DFT results

| compound | symmetry | system | theory | result |
|---|---|---|---|---|
| Ir3Ni | P-6m2 | - | hybrid DFT (HSE06) | density of states within about 0.2 eV of the Fermi energy 0.972 states/eV per atom; mean Fermi speed 4.782 10⁵ m/s |
| SnTi2 | P6_3/mmc | lithium dopant on a tin site, site fraction 1/12 | HISS | density of states within about 0.4 eV of the Fermi energy 0.388 states/eV per atom |
| As2Cu3K3 | R-3m | neutral missing copper atom, pure-element reservoirs, 32-atom supercell | DFT (r2SCAN) | defect formation enthalpy ΔHf 0.8 eV |
| Co6Pd | P-3m1 | platinum dopant on a cobalt site (site 2 of 6), 8.33% Pt-doped | HSEsol | density of states within about 0.4 eV of the Fermi energy 0.268 states/eV per atom; electron spin polarization in an energy window around EF -16.48 %; total magnetic moment per cell 23.15 Bohr magnetons; highest spin magnetic moment among all atomic sites 2.299 Bohr magnetons |